Compound, System, Functional, Remark, Result
reaction Mo((CH3)3CN)* → Mo* + (CH3)3CN* on Mo/Si-terminated tetragonal MoSi2(110), -, rev-vdW-DF2, the saddle is mainly another motion than the bond's breaking, d(Mo–C) at the transition state for the bond being cleaved 3.13 Å; magnitude of the TS imaginary frequency with the slab atoms held fixed 11 cm-1; transition-state net Bader charge of the adsorbate -1.35 e; E_ZPE(TS) − E_ZPE(IS) 0.00 eV
rutile TiO2 with 1 Ti replaced by Sr and 2 interstitial hydrogen in a supercell of 8 formula units, "most stable configuration found, cell and ions fully relaxed, Cm symmetry, ideal rutile axes (a ≤ b)", PBEsol on r2SCAN+rVV10 geometries, this method missed its lab check; the rutile cell is partly reconstructed, high-frequency dielectric constant along a 5.49; ε_∞ along b 5.73; optical dielectric constant along the c axis 6.07
interstitial O at the coincidence interface of B20 CoSi(001) with Ti(0001), "one solute per 1.15 nm² of interface, lattice-matched at 6:15 surface cells with a 0° twist, mismatch strain of 3.4% and -0.5% taken up by Ti", r2SCAN meta-GGA, "not checked against measurements; an idealized interface, with no sites tried inside the Ti; the partner has distorted; may not be fully relaxed; the host has moments that may be an artifact; the interface was relaxed in a higher electronic state", ground-state-site segregation energy from an interstitial site in bulk CoSi (negative if energetically favourable) -6.01 eV
amorphous In-Ga-Zn-O (In:Ga:Zn = 1:3:2), "H atom (neighbours Ga at 1.83 Å (which has 4 O), In at 1.88 Å (4 O); nearest O at 2.47 and 2.67 Å) at an O vacancy holding one H (charge -1; as H on metal; the missing O was bonded to 2 In and 1 Ga; nearest metals Ga at 1.8 Å, In at 1.8 Å, In at 2.0 Å, Ga at 3.2 Å and Ga at 3.2 Å)", LAK on r2SCAN geometries, "such values missed their lab check, which had only other elements; a learned potential made the glass; it may ionize in a larger cell; metals trap two of the electrons, and in HSE06 such forms are almost never as stable as charge +1", C_Q (e²qQ/h) of ²H 0.038 MHz; asymmetry parameter of the nuclear quadrupole interaction 0.86
low-density non-crystalline InGaZnO4 (mass density 5.24 g/cm³), "In atom (bonded to 5 O; 3.72 Å from the defect) at an O vacancy holding two H (charge 0; as two H on metals; the missing O was bonded to 2 Ga and 1 Zn; nearest metals Ga at 1.7 Å, Ga at 1.9 Å, Zn at 3.4 Å, In at 3.9 Å and Ga at 4.1 Å)", LAK on r2SCAN geometries, "such values missed their lab check, which had only other elements; a learned potential made the glass", ¹¹⁵In NQCC (C_Q) 142 MHz
elementary step CH3CH* + * → CH3* + CH* on Ru(10-11), -, harmonic transition-state theory on optB88-vdW//rev-vdW-DF2, the same calculation in rev-vdW-DF2 missed its lab check on barriers, log10 of the forward rate coefficient in s⁻¹ at 200 °C 3.2; log10 of the forward rate coefficient in s⁻¹ at 300 °C 5.0; log10 of the forward rate coefficient in s⁻¹ at 400 °C 6.2; log10 of the backward rate constant in site⁻¹ s⁻¹ at 300 °C and unit coverages -2.7
3C-SiC, "Co dopant on a Si site (CoSi), ground-state structure at each charge state q", DD-r2SCAN, not checked against measurements, "(+/0) defect level above the top of the valence band 1.12 eV; pressure coefficient of the (+1/0) charge transition level with respect to the valence band edge 13 meV/GPa; d(E_C − E_T)/dp, +1/0 level -15 meV/GPa"
diamond cubic Si, "Sn–H defect pair (Sn_{Si}–H_{i}), charge 0, spin 1/2, about C3v symmetry, nucleus: H with 1 Si at 1.56 Å, part of the defect, 4.39 Å from the atom with the most spin", HSE06 hybrid DFT, "this charge is never the stable one; sensitive to the k-mesh; rough, as it's sensitive to the k-mesh", smallest-magnitude principal value of the ¹H hyperfine tensor 165 MHz; ¹H A-tensor principal component of second-largest magnitude 165 MHz; ¹H principal hyperfine coupling constant (largest in magnitude) 166 MHz